1. ErPtSi (Pnma): DFT (r2SCAN) interband ε_2 at 3 eV 12, interband ε_2 at 5 eV 8.8
2. cubic MgZrPtCu (F-43m, cubic): DFT (r2SCAN) plasma energy ħω_p 4.81 eV, root mean square (RMS) electron velocity on the Fermi surface 4.91 ×10⁵ m/s, resistivity–mean free path product (ρλ) 10.7 ×10⁻¹⁶ Ω m²
3. trigonal Li2OsBr6 (P-31m, trigonal): r²SCAN+rVV10 formation energy from the elements -0.89 eV per atom
4. CaHfZn17 (R3m): DFT (r2SCAN) electron occupation of the 5d subshell per hafnium atom 3.9, occupied Hf 5d band centre relative to E_F -2.03 eV, electron occupation of the 3d subshell per zinc atom 10, occupied Zn 3d band centre relative to E_F -7.88 eV
5. monoclinic Ba2AcSbO6 (C2/m, monoclinic): r²SCAN shifted to the HSE06 gap direct absorption onset at α = 1 μm⁻¹ 5.98 eV, theoretical offset of the absorption onset above the band gap 0.63 eV, direct absorption onset at α = 10 μm⁻¹ 6.29 eV, 589 nm absorption coefficient due to k-conserving transitions 0.00 per μm, maximum theoretical PV efficiency for a 0.5-micrometer-thick absorber (direct absorption only) 0.0 %
6. C20H24Cl4N6Zn2 (P-1): r²SCAN+rVV10 formation energy from the elements -0.20 eV per atom
7. tetragonal MnAu2Zn (P4/mmm, tetragonal): DFT (r2SCAN) electronic DOS at the Fermi energy 0.29 per eV per atom
8. orthorhombic LaMgNiGa2 (Imm2, orthorhombic): DFT (r2SCAN) perceptual lightness L* 77, a* coordinate in CIELAB color space 1, b* -1, chroma C* 1